Simulation summary

[r2SCAN+rVV10] C42H24N4 (space group P-1): average QTAIM charge of C = 0.08 e, average QTAIM charge of H = 0.07 e, average QTAIM charge of N = -1.25 e
[r2SCAN+rVV10] Sn3GeSe4 (space group Pmn21): average QTAIM charge of Sn = 0.92 e, average QTAIM charge of Ge = 0.68 e, average QTAIM charge of Se = -0.86 e
[r2SCAN+U] orthorhombic BaTm2NiO5 (space group Pnma, no. 62): average QTAIM charge of Ba = 1.54 e, average QTAIM charge of Tm = 2.16 e, average QTAIM charge of Ni = 1.19 e, average QTAIM charge of O = -1.41 e
[DFT (r2SCAN)] cubic Dy4FeGa12 (space group Im-3m, no. 229): average QTAIM charge of Dy = 1.42 e, average QTAIM charge of Fe = -0.09 e, average QTAIM charge of Ga = -0.46 e
[DFT (r2SCAN)] tetragonal RhPt6Zn (space group P4/mmm, no. 123): average QTAIM charge of Rh = 0.34 e, average QTAIM charge of Pt = -0.19 e, average QTAIM charge of Zn = 0.80 e
[DFT (r2SCAN)] SrLaMg2Rh (space group P4/mmm): average QTAIM charge of Sr = 1.07 e, average QTAIM charge of La = 0.91 e, average QTAIM charge of Mg = 0.82 e, average QTAIM charge of Rh = -3.62 e
[r2SCAN+rVV10] rhombohedral Cs3Tl3CdCl8 (space group R-3m, no. 166): average QTAIM charge of Cs = 0.86 e, average QTAIM charge of Tl = 0.74 e, average QTAIM charge of Cd = 1.23 e, average QTAIM charge of Cl = -0.75 e
[DFT (r2SCAN)] W3Cr (space group Fm-3m): average QTAIM charge of W = -0.14 e, average QTAIM charge of Cr = 0.43 e
[r2SCAN+rVV10] tetragonal Ag2CuTeSe4 (space group I-4, no. 82): average QTAIM charge of Ag = 0.33 e, average QTAIM charge of Cu = 0.46 e, average QTAIM charge of Te = 0.77 e, average QTAIM charge of Se = -0.47 e
[DFT (r2SCAN)] trigonal Rb3SrCd2F9 (space group P-3m1, no. 164): average QTAIM charge of Rb = 0.91 e, average QTAIM charge of Sr = 1.69 e, average QTAIM charge of Cd = 1.49 e, average QTAIM charge of F = -0.82 e
[r2SCAN+U+rVV10] hexagonal RbCoBr3 (space group P6_3/mmc, no. 194): average QTAIM charge of Rb = 0.87 e, average QTAIM charge of Co = 1.13 e, average QTAIM charge of Br = -0.67 e
[DFT (r2SCAN)] orthorhombic Mg5Pd6Si (space group Cmmm, no. 65): average QTAIM charge of Mg = 1.59 e, average QTAIM charge of Pd = -1.38 e, average QTAIM charge of Si = 0.36 e
[DFT (r2SCAN)] ScHfZn2 (space group P4/mmm): average QTAIM charge of Sc = 1.43 e, average QTAIM charge of Hf = 1.07 e, average QTAIM charge of Zn = -1.25 e
[r2SCAN+rVV10] triclinic C6H12N4OS (space group P-1, no. 2): average QTAIM charge of C = 0.40 e, average QTAIM charge of H = 0.17 e, average QTAIM charge of O = -0.78 e, average QTAIM charge of N = -0.89 e, average QTAIM charge of S = -0.09 e
[r2SCAN+rVV10] monoclinic TeBrO3F5 (space group P2_1/c, no. 14): average QTAIM charge of Te = 3.78 e, average QTAIM charge of Br = 2.11 e, average QTAIM charge of O = -0.87 e, average QTAIM charge of F = -0.65 e
[r2SCAN+rVV10] monoclinic Rb2CeTe3 (space group C2/m, no. 12): average QTAIM charge of Rb = 0.78 e, average QTAIM charge of Ce = 1.72 e, average QTAIM charge of Te = -1.09 e
[DFT (r2SCAN)] BeSiO3 (space group Ibam): average QTAIM charge of Be = 1.77 e, average QTAIM charge of Si = 3.35 e, average QTAIM charge of O = -1.71 e
[r2SCAN+rVV10] trigonal K3Ca2SnCl9 (space group P-3m1, no. 164): average QTAIM charge of K = 0.91 e, average QTAIM charge of Ca = 1.57 e, average QTAIM charge of Sn = 1.38 e, average QTAIM charge of Cl = -0.81 e
[DFT (r2SCAN)] trigonal Th2CmO6 (space group P-3m1, no. 164): average QTAIM charge of Th = 2.77 e, ⟨q_Bader⟩(Cm) = 2.34 e, average QTAIM charge of O = -1.31 e
[DFT (r2SCAN)] BaCu3S3 (space group Pm-3n): average QTAIM charge of Ba = 1.52 e, average QTAIM charge of Cu = 0.46 e, average QTAIM charge of S = -0.96 e
[DFT (r2SCAN)] orthorhombic YMg5Cu2 (space group Immm, no. 71): average QTAIM charge of Y = 1.58 e, average QTAIM charge of Mg = 1.10 e, average QTAIM charge of Cu = -3.48 e
[DFT (r2SCAN)] tetragonal ZrV2B2 (space group I4/mmm, no. 139): average QTAIM charge of Zr = 1.67 e, average QTAIM charge of V = 0.57 e, average QTAIM charge of B = -1.41 e
[r2SCAN+rVV10] rhombohedral UIClF (space group R3m, no. 160): average QTAIM charge of U = 2.15 e, average QTAIM charge of I = -0.60 e, average QTAIM charge of Cl = -0.73 e, average QTAIM charge of F = -0.82 e
[DFT (r2SCAN)] Ti2Zn2Sn (space group Cmmm): average QTAIM charge of Ti = 1.04 e, average QTAIM charge of Zn = -0.61 e, average QTAIM charge of Sn = -0.85 e
[DFT (r2SCAN)] La5Au2In (space group I4/mcm): average QTAIM charge of La = 1.12 e, average QTAIM charge of Au = -1.84 e, average QTAIM charge of In = -1.92 e
[DFT (r2SCAN)] YRh2Al5 (space group Immm): average QTAIM charge of Y = 1.73 e, average QTAIM charge of Rh = -4.16 e, average QTAIM charge of Al = 1.32 e
[DFT (r2SCAN)] Sc2PtIn (space group P4/mmm): average QTAIM charge of Sc = 1.54 e, average QTAIM charge of Pt = -1.95 e, average QTAIM charge of In = -1.14 e
[DFT (r2SCAN)] orthorhombic Sr8InGa2 (space group Imm2, no. 44): average QTAIM charge of Sr = 1.08 e, average QTAIM charge of In = -2.91 e, average QTAIM charge of Ga = -2.88 e
[DFT (r2SCAN)] hexagonal Ba7Cl2F12 (space group P-6, no. 174): average QTAIM charge of Ba = 1.70 e, average QTAIM charge of Cl = -0.82 e, average QTAIM charge of F = -0.85 e
[DFT (r2SCAN)] orthorhombic Ag2ZnAl (space group Imm2, no. 44): average QTAIM charge of Ag = -0.57 e, average QTAIM charge of Zn = 0.05 e, average QTAIM charge of Al = 1.10 e
[DFT (r2SCAN)] Ca2LaNi9 (space group R-3m): average QTAIM charge of Ca = 1.26 e, average QTAIM charge of La = 1.41 e, average QTAIM charge of Ni = -0.44 e
[DFT (r2SCAN)] monoclinic La2Cu2Si (space group C2/m, no. 12): average QTAIM charge of La = 1.35 e, average QTAIM charge of Cu = -0.82 e, average QTAIM charge of Si = -1.07 e